Simulation summary

Crystal; Case; Functional; Remark; Energy of molecular adsorption, with negative values meaning bound [eV]
methylated a-SiO2 (SiOCH model) with 2.8 Si-CH3 and 1.4 OH per nm²; GeCl4 adsorbed, 1.45 nm² periodic slab model; optB88-vdW//r2SCAN+rVV10; "not checked against measurements; one patch of a glass that a learned potential made; the slab may have a lower form"; -0.63